With PET-OMat-S (machine-learned potential), we obtain for Ni4Ti3Si4 [Immm, no. 71] a Hill-averaged shear modulus G_H of 90.91 GPa, an isotropic Young's modulus in the Voigt–Reuss–Hill (VRH) scheme of 230.3 GPa, a ν_H of 0.267, a longitudinal wave velocity of the polycrystalline aggregate of 7.090 km/s, a S-wave velocity of the polycrystalline material of 3.997 km/s and a θ_D from elastic constants of 562.7 K. With MACE-MPA-0+D3(BJ) (machine-learned potential), we obtain for Zn4HgTe5 [Imm2, no. 44] a Hill-averaged shear modulus G_H of 18.09 GPa, an isotropic Young's modulus in the Voigt–Reuss–Hill (VRH) scheme of 48.43 GPa, a ν_H of 0.338, a longitudinal wave velocity of the polycrystalline aggregate of 3.476 km/s, a S-wave velocity of the polycrystalline material of 1.719 km/s and a θ_D from elastic constants of 185.2 K. Calculations on Zr2Ge [I4/mcm] with PET-MAD-S 1.6 (machine-learned potential) yield a Hill-averaged shear modulus G_H of 66.18 GPa, an isotropic Young's modulus in the Voigt–Reuss–Hill (VRH) scheme of 166.1 GPa, an elastic constant C11 of 191.3 GPa, an elastic constant C12 of 84.38 GPa, an elastic constant C13 of 66.80 GPa and an elastic constant C33 of 199.2 GPa. With DFT (r2SCAN), we obtain for Fr3KBrCl3 [Amm2] a Hill-averaged shear modulus G_H of 6.13 GPa, an isotropic Young's modulus in the Voigt–Reuss–Hill (VRH) scheme of 16.05 GPa, a mixing enthalpy with respect to Cmmm Fr3KBr4 and Cmmm Fr3KCl4 of -0.150 meV/atom, a ν_H of 0.309, a longitudinal wave velocity of the polycrystalline aggregate of 2.277 km/s and a S-wave velocity of the polycrystalline material of 1.197 km/s. Calculations on Zn4SSe2Te [R3m, no. 160] with MACE-MPA-0 (machine-learned potential) yield a Hill-averaged shear modulus G_H of 23.65 GPa, an isotropic Young's modulus in the Voigt–Reuss–Hill (VRH) scheme of 61.64 GPa, an elastic constant C11 of 87.74 GPa, an elastic constant C12 of 34.69 GPa, an elastic constant C13 of 30.11 GPa and an elastic constant C33 of 104.9 GPa. With PET-OMAD-S+D3(BJ) (machine-learned potential), we obtain for Sn4ZrS10 [C2/m, no. 12] a Hill-averaged shear modulus G_H of 25.95 GPa, an isotropic Young's modulus in the Voigt–Reuss–Hill (VRH) scheme of 64.93 GPa and a ν_H of 0.251. Calculations on Ag3CuSi2S2Se4 [P1, no. 1] with PET-OMAD-S (machine-learned potential) yield a Hill-averaged shear modulus G_H of 14.75 GPa, an isotropic Young's modulus in the Voigt–Reuss–Hill (VRH) scheme of 40.71 GPa, a maximum zone-centre vibrational frequency of the computational cell of 458.4 cm^-1, a mixing enthalpy with respect to Cmc21 Cu2SiSSe2 and Cmc21 Ag2SiSSe2 of 6.979 meV/atom, a ν_H of 0.380 and a longitudinal wave velocity of the polycrystalline aggregate of 3.798 km/s. Calculations on KRbH2I4 [I422, no. 97] with vdW-DF-cx yield a Hill-averaged shear modulus G_H of 5.30 GPa, an isotropic Young's modulus in the Voigt–Reuss–Hill (VRH) scheme of 13.81 GPa, a maximum zone-centre vibrational frequency of the computational cell of 942.9 cm^-1, a mixing enthalpy with respect to I4/mcm KHI2 and I4/mcm RbHI2 of 2.056 meV/atom, a ν_H of 0.304 and a longitudinal wave velocity of the polycrystalline aggregate of 2.246 km/s. With SevenNet-0 (machine-learned potential), we obtain for IrSr2O3 [Immm, no. 71] a Hill-averaged shear modulus G_H of 40.54 GPa, an isotropic Young's modulus in the Voigt–Reuss–Hill (VRH) scheme of 106.8 GPa, a ν_H of 0.318, a longitudinal wave velocity of the polycrystalline aggregate of 4.533 km/s, a S-wave velocity of the polycrystalline material of 2.343 km/s and a θ_D from elastic constants of 312.7 K. Calculations on chalcopyrite AlAgS2 [I-42d, no. 122] with PET-OMat-S (machine-learned potential) yield a Hill-averaged shear modulus G_H of 19.83 GPa, an isotropic Young's modulus in the Voigt–Reuss–Hill (VRH) scheme of 53.88 GPa, an elastic constant C11 of 83.77 GPa, an elastic constant C12 of 55.01 GPa, an elastic constant C13 of 54.90 GPa and an elastic constant C33 of 75.64 GPa. Calculations on PtTiZrHfS8 [P2/m, no. 10] with MACE-MPA-0+D3(BJ) (machine-learned potential) yield a Hill-averaged shear modulus G_H of 23.63 GPa, an isotropic Young's modulus in the Voigt–Reuss–Hill (VRH) scheme of 58.64 GPa, a maximum zone-centre vibrational frequency of the computational cell of 335.5 cm^-1 and a ν_H of 0.241. Calculations on Yb5Si3 [P6_3/mcm, no. 193] with PET-OMat-S (machine-learned potential) yield a Hill-averaged shear modulus G_H of 58.57 GPa, an isotropic Young's modulus in the Voigt–Reuss–Hill (VRH) scheme of 141.0 GPa, an elastic constant C11 of 179.2 GPa, an elastic constant C12 of 45.92 GPa, an elastic constant C13 of 33.38 GPa and an elastic constant C33 of 138.9 GPa.